Simulation summary

ωB97X-D3(BJ) gives the reactant complex of the gas-phase protolysis ScCp3 + HCOOH → Sc(HCOO)Cp2 + CpH (multiplicity: singlet) a Sc-C distance (bond that the reaction breaks) of 2.43 Å, a Sc-C Mayer bond order (bond that the reaction breaks) of 0.76, a H-O distance (bond that the reaction breaks) of 1.02 Å, a H-O Mayer bond order (bond that the reaction breaks) of 0.80, a Sc-O distance (bond that the reaction forms) of 2.17 Å and a Sc-O Mayer bond order (bond that the reaction forms) of 0.31.